{"compound": "bare Ru(0001) slab", "system": "trihydrido(trimethylamine)aluminium adsorbed on a full inhibitor layer of aniline (bound by aniline → C6H6N* + ½ H2; 1.9 per nm²), 1.57 nm² surface unit cell", "method": "r2SCAN+rVV10", "remark": "not checked against measurements", "ΔE_ads for the molecularly adsorbed state (negative = stable) [eV]": -3.78}
{"compound": "WSi2", "space_group": "I4/mmm", "system": "dissolved La, rich limits set by the pure elements or spontaneous vacancies, ignoring other compounds", "method": "optB86b-vdW on r2SCAN geometries", "remark": "the same calculation in r2SCAN missed its lab check; may not be converged with the cell's size; this route is in doubt", "Q (V_Si mechanism, equilibrium, W-rich, from the most stable site) [eV]": 1.03, "activation energy for Si-vacancy-mediated diffusion at equilibrium under Si-rich conditions, referenced to the most stable site [eV]": 2.11}
{"compound": "HNMe2 adsorbed on bare β-Ga2O3(010)", "system": "undissociated, 0.73 molecules/nm²", "method": "r2SCAN+rVV10", "remark": "the surface is metastable, as it has a lower form", "E_def(surface) [eV]": 0.41, "adsorbate preparation energy [eV]": 0.08, "interaction energy (E_int) of the distorted fragments, adsorbate and surface [eV]": -2.82, "non-local van der Waals contribution to the adsorption energy [eV]": -0.29}
{"compound": "bond scission in Mo(HCl)NCl4* to give MoNCl4* and HCl* on a β-Mo2N(001) slab terminated by Mo and N atoms", "method": "RPBE//rev-vdW-DF2", "remark": "this method puts whole depositions too far uphill", "ΔEr (each adsorbed species calculated separately) [eV]": -0.81}
{"compound": "Sn substituting for W adjacent to V_S in free-standing monolayer 2H-WS2", "method": "r2SCAN+rVV10", "remark": "such values missed their lab check", "transition level ε(+1/0) measured from the VBM [eV]": 0.07, "transition level ε(+1/0) measured down from the CBM [eV]": 1.90, "vacuum-referenced (+1/0) charge transition level [eV]": -5.88, "transition level ε(0/-1) measured from the VBM [eV]": 0.99, "transition level ε(0/-1) measured down from the CBM [eV]": 0.98, "vacuum-referenced (0/-1) charge transition level [eV]": -4.96}
{"compound": "amorphous Al2O3 film surface with an areal OH density of 7.2/nm²", "system": "reaction Ru(dmbd)(CO)3 → Ru(dmbd)(CO)2* + CO (Ru(dmbd)(CO)3 = tricarbonyl(2,3-dimethylbutadiene)ruthenium), surface cell area 1.11 nm², p = 10 Pa", "method": "transition-state theory on optB88-vdW//r2SCAN+rVV10", "remark": "not checked against measurements; one patch of a glass that a learned potential made; the slab has a lower form", "log10 of the desorption rate constant of the gaseous product in s⁻¹ at 250 °C": 12.8}
{"compound": "isolated slab with 5 metal-atom layers built from bulk P42/nmc ZrO2 in the (101) orientation", "system": "HCl adsorbed on both surfaces at 1 per 45 Å² each, indexed to lattice parameters 3.6, 3.6 and 5.2 Å", "method": "r2SCAN+rVV10", "remark": "not checked against measurements", "tensile surface stress along the 7.19 Å in-plane lattice vector (compression negative) [N/m]": 2.83, "diagonal component of the surface stress tensor perpendicular to the 7.19 Å lattice vector (tension taken as positive) [N/m]": 3.65, "magnitude of the shear component of the surface stress along the 7.19 Å axis [N/m]": 0.51}
{"compound": "amorphous ternary oxide containing indium and gallium in a mole ratio of 1 to 1", "system": "O atom (bonded to 2 In and 1 Ga; to 3 In and 1 Ga without the defect; 2.07 Å from the defect) at an O vacancy (charge +2; the missing O was bonded to 4 In; nearest metals In at 2.1 Å, In at 2.2 Å, In at 2.5 Å, In at 2.7 Å and Ga at 3.7 Å)", "method": "r2SCAN", "remark": "not checked against measurements; a learned potential made the glass; without the cell's charged background, about 0.2 eV higher per unit of positive charge; with the core hole its sign may differ", "O 1s binding energy shift in the initial-state approximation, relative to the O mean in the pristine film [eV]": 0.01, "initial-state oxygen 1s core-electron binding energy minus that of the same atom without the defect [eV]": -0.03}
{"compound": "the gas-phase dissociative electron attachment e⁻ + AuCl → Au + Cl⁻", "method": "B2GP-PLYP-D3(BJ)//ωB97X-D3(BJ)", "remark": "not checked against measurements", "Eth (thermochemical, 0 K) [eV]": -0.67}
{"compound": "gas-phase dissociative electron attachment e⁻ + GeMeEt → GeMe⁻ + C2H5", "method": "CCSD(T)//ωB97X-D3(BJ)", "remark": "not checked against measurements", "Eth (thermochemical, 0 K) [eV]": 1.77}
{"compound": "thermal ALD of NiSi on Ni/Si-terminated NiSi(111) from NiCp2, then SiH3Cl", "system": "doses: 10 Pa for 2 s then 100 Pa for 10 s, with 5 s purges", "method": "a mean-field microkinetic model on r2SCAN+rVV10//rev-vdW-DF2 (worse than guessing on published processes)", "remark": "this model missed its lab check; the model has no sink for the precursor's carbon, so any that stays limits growth; no growth of NiSi, with solid SiC favoured; that may be false, as this functional puts deposition too far uphill; not yet steady", "net per-cycle Ni growth at 200 °C [atoms/nm²]": 0.00, "net per-cycle Si growth at 200 °C [atoms/nm²]": 0.013}
{"compound": "HfCl4 adsorbed on amorphous SiO2 with 2.1 OSiMe3 and 2.1 OH per nm²", "system": "coverage 0.69 per nm², intact", "method": "HSE06-D3//r2SCAN+rVV10", "remark": "not checked against measurements; distant slab atoms move, so it may depend on the cell's size; one small patch, and a learned potential made the glass; the surface is metastable, as it has a lower form", "adsorption energy, defined as E(adsorbate/surface) − E(surface) − E(free adsorbate) [eV]": -1.53}
{"compound": "gaseous SiF3(SMe)", "system": "name: trifluoro(methanethiolato)silane", "method": "ωB97M-V//ωB97X-D3(BJ)", "positive-ion energy change on relaxing from the neutral's geometry [eV]": -0.43}
{"compound": "bare monoclinic WO3(001)", "system": "reaction SiMe3(NMe2) → SiMe3* + NMe2* (dissociative adsorption), 1.08 nm² cell", "method": "r2SCAN+rVV10", "ZPE contribution to the surface reaction barrier Ea, referenced to the adsorbed reactant [eV]": -0.03, "ZPE correction to the apparent activation barrier, measured from the separated reactants [eV]": -0.03, "ZPE contribution to the adsorption energy of the precursor state before reaction [eV]": 0.00}
{"compound": "O vacancy near the interface of orthorhombic Hf0.5Zr0.5O2(100) on amorphous SiO2", "system": "distance from interface 1 into o-Hf0.5Zr0.5O2: 1.8 Å, site bonded to 2 hafnium and 1 zirconium atoms", "method": "HSE06", "remark": "one site in one model; a metastable level; this method missed its lab check; includes rebonding", "vertical level above valence band of orthorhombic Hf0.5Zr0.5O2 (charge +1 to 0) [eV]": 5.51, "E_relax after vertical transition (+1 → 0) [eV]": 1.52, "vertical level above valence band of orthorhombic Hf0.5Zr0.5O2 (charge 0 to +1) [eV]": 2.94, "E_relax after vertical transition (0 → +1) [eV]": 1.05, "configuration coordinate displacement ΔQ for the +1/0 transition [amu^½ Å]": 14.0}
{"compound": "SiMe3(NMe2) adsorbed on bare CoSi2(111), ending in a Si-Co-Si trilayer", "system": "coverage 0.91 per nm², intact", "method": "r2SCAN+rVV10", "shortest N-Si bond length between adsorbate and surface [angstrom]": 2.07, "largest adsorption-induced change in Si-N bond length [angstrom]": 0.128, "largest adsorption-induced change in C-N bond length [angstrom]": 0.045, "largest adsorption-induced change in Si-C bond length [angstrom]": -0.029}